Computed values

## GeVO₄ [P1̄]
r2SCAN+U results
largest atom-resolved magnetic moment: 0.79 Bohr magnetons
net magnetization: 0.00 T
magnetic energy difference ΔE = E_other − E_FM (lowest-energy other order): -3 meV per magnetic atom

## Rh₄MnY₂B₄ [Fmmm]
r2SCAN results
ρ: 7.85 g/cm3
energy relative to the most stable decomposition products: 54 meV/atom
E_coh: 5.97 eV/atom
DOS(E_F): 0.33 per eV per atom

## Bi₄O₅S [P2/c]
r2SCAN+rVV10 results
net magnetization: 0.00 μB per atom

## Be₂Cu₅Co₃ [P4/mmm]
r2SCAN results
ρ: 8.22 g/cm3
E_coh: 4.15 eV/atom
DOS(E_F): 0.495 per eV per atom